Crystal; Symmetry; Case; Theory; Remark; E_form [eV atom⁻¹]; experiment
w-BN; P6₃mc; -; vdW-DF2; doubtful: it includes the strain energy of another functional's geometry; -1.34; formation enthalpy = -262 kJ/mol (w-BN (wurtzitic), 298 K, derived from measured w-BN to h-BN transformation enthalpy, differential scanning calorimetry)
LiSi2N3; Cmc21; -; PET-OMAD-S (machine-learned potential); -; -1.28; -
ordered GaP₀.₂₅Sb₀.₇₅; Amm2; -; DFT-PBEsol; -; -0.13; -
C40 VSi₂; P6₂22; -; PET-OMat-S (machine-learned potential); -; -0.48; formation enthalpy = -30 kcal/mol (298 K)
Hf1 V3; Cmmm; -; DFT-PBE; -; 0.18; -
Ge1 P6 Si5; -; two-dimensional crystal; DFT-PBE; -; -0.14; -
Sn4Pt4S8Te7Se; P3m1; -; PET-MAD-S 1.6 (machine-learned potential); doubtful: it includes the strain energy of another functional's geometry; -0.29; -
InGaNAs; P3m1; -; SevenNet-0 (machine-learned potential); -; 0.18; -
Br2 Cl3 F5 Na8 Tl2; Pm; -; DFT-PBEsol; -; -1.97; -
ordered MoS₁.₅Se₀.₅; P2₁/m; -; PET-MAD-S 1.6+D3(BJ) (machine-learned potential); -; -0.99; -
Cu2InGaO4; P-3m1; -; DFT-PBE; -; -1.19; -
ordered HgSe₀.₄Te₀.₆; R3m; -; DFT-PBEsol; -; -0.14; -
C3 V2 W1; P6̄2c; -; DFT-r2SCAN; doubtful: it includes the strain energy of another functional's geometry; -0.16; -
Pd2Si; P-62m; -; DFT-PBEsol; -; -0.76; formation enthalpy = -0.828 eV/atom (298 K)
ordered PtS₀.₅Te₁.₅; P3m1; -; PBE+D3(BJ); -; -0.38; -
MgFeF4; Cmmm; -; DFT-PBEsol; -; -2.67; -